DFT results

B3LYP-D4/C-PCM predicts that the first intermediate in the aqueous cleavage of the Si-As bond of SiF3-AsH2 (a cluster model of arsenic-doped silicon) by HF (3 further explicit waters, etchant at 1 mol/L, associative path; at this point: adduct) has a Si–As distance to the leaving group of 2.374 Å.